As1 B8 N7 (space group Fmm2, #42); rev-vdW-DF2; density: 2.696 g cm⁻³; average nearest-neighbour interatomic distance: 1.497 Å; a: 5.266 Å; unit-cell parameter b: 13.30 Å; cell parameter along the c axis: 9.122 Å; average As-site bond length (3 nearest neighbors): 1.744 Å
Ag2 O2 Pd1 (space group Immm, #71), at p = 4 GPa; PBE; d_max from Pd to its first coordination shell: 2.053 Å; dilatation ΔV/V: -4.445 %
Cl1 Zr1, 2D sheet, biaxial in-plane strain ε = +0.8%; PBE (remark: doubtful); D(E) averaged from about 0.2 eV below to about 0.2 eV above EF: 0.229 states/eV per atom
F6 Mg1 Pb1 (space group P4/mmm, #123), at p = 1.5 GPa; PBEsol; D(E) averaged from about 0.2 eV below to about 0.2 eV above EF: 0.319 states/eV per atom